Computed values

Calculations on a neutral Mg vacancy in MgY4AuZn2 in R-3m (32-atom cell, from the pure elements) with GGA-PBEsol yield a defect formation enthalpy ΔH<sub>f</sub> of 1.09 eV.